DFT results

## γ-ZrH (space group P4₂/mmc, No. 131), +1.6% biaxial strain in the (001) plane
PET-MAD-S 1.6 (machine-learned potential) results
minimum optical phonon frequency ω_min at the Γ point (imaginary modes negative): 143.8 cm-1

## Cr6GaP (space group Pm-3)
HSE06 results
minimum optical phonon frequency ω_min at the Γ point (imaginary modes negative): 183.6 cm-1